HfTi4Bi4 (space group I4/m); DFT (PBEsol); net magnetic moment 0.00 μB/atom
Al$_{4}$V$_{2}$Zr (space group I4/mmm); r2SCAN meta-GGA; net magnetic moment 0.00 μB/atom
Al$_{2}$Ga$_{2}$Ca (space group I4/mmm); r2SCAN meta-GGA; net magnetic moment 0.00 μB/atom
MgBi$_{2}$O$_{6}$ (space group P$\bar{3}$1m); HSE06 hybrid DFT; net magnetic moment 0.00 μB/atom
SbAsSe3 (space group Pnma); r²SCAN+rVV10; net magnetic moment 0.00 μB/atom
GaPtTi$_{2}$ (space group P4/mmm); r2SCAN meta-GGA; net magnetic moment 0.00 μB/atom
FeMn$_{2}$Si (space group F$\bar{4}$3m); r2SCAN meta-GGA; net magnetic moment 0.50 μB/atom
NOBr (space group P2$_{1}$/c); rev-vdW-DF2; net magnetic moment 0.00 μB/atom
Ni$_{9}$O$_{10}$ (space group P$\bar{1}$); r2SCAN meta-GGA; net magnetic moment 0.00 μB/atom
GaCoZr$_{4}$ (space group P4/mcc); r2SCAN meta-GGA; net magnetic moment 0.00 μB/atom
AlSbSe3 (space group Cmc21); HSE06+D3; net magnetic moment 0.00 μB/atom
KAsO3 (space group P-1); r2SCAN meta-GGA; net magnetic moment 0.00 μB/atom
Fe$_{13}$Tc$_{3}$ (space group Amm2); r2SCAN meta-GGA; net magnetic moment 2.05 μB/atom
Ga$_{4}$Ba$_{3}$O$_{9}$ (space group P$\bar{1}$); HSE06 hybrid DFT; net magnetic moment 0.00 μB/atom
GaAg$_{2}$Te$_{3}$ (space group Cc); r²SCAN+rVV10; net magnetic moment 0.00 μB/atom
HfY$_{2}$S$_{5}$ (space group Pnma); r²SCAN+rVV10; net magnetic moment 0.00 μB/atom